Simulation summary

PrNiGe2 (Cmcm) / DFT-r2SCAN / interband ε2 (0.5 eV): 44 / interband ε2 (0.75 eV): 25 / interband ε2 (1 eV): 19 / interband ε2 (1.25 eV): 20 / interband ε2 (1.5 eV): 20 / interband ε2 (2 eV): 16
Rh3Pt4Zn2 (C2/m) / DFT-r2SCAN / states at the Fermi level: 0.99 per eV per atom
Rb4SrU3S12 (Im-3m) / r2SCAN+rVV10 / field gradient Vzz (Rb): 0.98 ×10²¹ V/m² / field gradient's asymmetry (Rb): 0.00 / quadrupole coupling size (Rb): 3.15 MHz / highest NQR line (Rb): 1.57 MHz / field gradient Vzz (Sr): 0.00 ×10²¹ V/m²
BaSrSiO4 (P21/m) / r2SCAN + SOC / r2SCAN gap with the coupling: 5.38 eV
Ba8Ti3Nb4O24 (P3m1) / DFT-r2SCAN / nearest neighbours (Nb–O): 1.84 Å / nearest neighbours (Ti–O): 1.93 Å / nearest neighbours (Ba–O): 2.66 Å
La2Au2SnGe (P3m1) / DFT-r2SCAN / electrons per atom (filled shells, Sn 5s): 1.4 / band centre from the Fermi level (filled shells, Sn 5s): -7.91 eV / electrons per atom (filled shells, Sn 5p): 3.1 / band centre from the Fermi level (filled shells, Sn 5p): -2.60 eV / electrons per atom (filled shells, Ge 4s): 1.5 / band centre from the Fermi level (filled shells, Ge 4s): -8.82 eV
BaRh12P6 (R-3m) / DFT-r2SCAN / resistivity times mean free path along worst axis: 22.9 ×10⁻¹⁶ Ω m²
yttrium monotelluride (P63/mmc) / r2SCAN+rVV10 / sizes of spin moments (with spin-orbit coupling, Y): 0.24 μB
Li3ScTi2Se6 (C2/m) / DFT-r2SCAN / net moment: 0.17 μB/atom
Cs2CaVBr6 (R-3m) / r2SCAN+U+rVV10 / largest spin moment within a sphere: 2.58 μB
Pb2CrF6 (P-1) / DFT-HSE06 / computed least direct gap: 3.79 eV / computed band gap with spin-orbit coupling: 3.44 eV
W2Mo5Cr (P2/m) / DFT-r2SCAN / nearest neighbours (W–Mo): 2.68 Å / nearest neighbours (Mo–Mo): 2.69 Å / nearest neighbours (Mo–Cr): 2.70 Å / nearest neighbours (W–Cr): 2.70 Å
Ag3ZnIn8 (Pm-3m) / DFT-r2SCAN / volume: 23.9 Å³/atom
Sr3Pd20Si6 (Fm-3m) / DFT-r2SCAN / states at the Fermi level: 0.35 per eV per atom
ScHf5Zr6 (Cmmm) / DFT-r2SCAN / states at the Fermi level: 1.43 per eV per atom
Rb4LiAg3F12 (Im-3m) / DFT-r2SCAN / mean Bader charge (Rb): 0.91 e / mean Bader charge (Li): 0.94 e / mean Bader charge (Ag): 1.35 e / mean Bader charge (F): -0.72 e
Cu4Au5Ga2 (C2/m) / DFT-r2SCAN / interband ε2 (0.5 eV): 131 / interband ε2 (0.75 eV): 88 / interband ε2 (1 eV): 45 / interband ε2 (1.25 eV): 24 / interband ε2 (1.5 eV): 16 / interband ε2 (2 eV): 10
NaPuO(PO4) (C2/c) / DFT-HSE06 / computed least direct gap: 2.84 eV
BaCaPd (P21/m) / DFT-r2SCAN / volume: 34.4 Å³/atom
Ni2IrSn (P4/mmm) / DFT-r2SCAN / nearest neighbours (Ni–Ir): 2.69 Å / nearest neighbours (Ni–Sn): 2.69 Å
niobium dioxide fluoride (Amm2) / DFT-r2SCAN / energy of formation: -2.99 eV/atom
Na3BaSr2Sb2As (Amm2) / r2SCAN+rVV10 / hole mass (along a): 0.16 m_e / hole mass (along b): 1.3 m_e / hole mass (along c): 2.0 m_e
GeSi2S6 (C2/c) / DFT-r2SCAN / electron density of states mass: 0.73 m_e / effective density of conduction states at 300 K: 1.6e+19 per cm³ / distance to the next conduction band: 0.89 eV / hole mass: 1.2 m_e / hole density of states mass: 1.4 m_e / effective density of valence states at 300 K: 4.1e+19 per cm³
Hf2CP (P63/mmc) / DFT-r2SCAN / permittivity at 633 nm (ε1): 9.4 / permittivity at 633 nm (ε2): 14